Measurements on Si (Fd-3m) find a band gap of 1.1 eV (diamond structure, 0 K). diamond cubic Si (Fd-3m) was studied in DFT-PBE, where its calculated band gap equals 0.6 eV.
Within r2SCAN+rVV10, Ba2SrTi3O9 (Pm) (-2.4% biaxial strain in the (001) plane) is found to have a mean electron effective mass of 0.64 m_e.
Within DFT (r2SCAN), Lu2IrCoC2 (Pmmm) (remark: doubtful: it includes the strain energy of another functional's geometry) is found to have a formation energy of -0.5 eV/atom.
Within PET-MAD-S 1.6+D3(BJ) (machine-learned potential), Bi$_{3}$SbSe$_{3}$Te$_{3}$ (R3m) is found to have an elastic constant C44 of 20.32 GPa.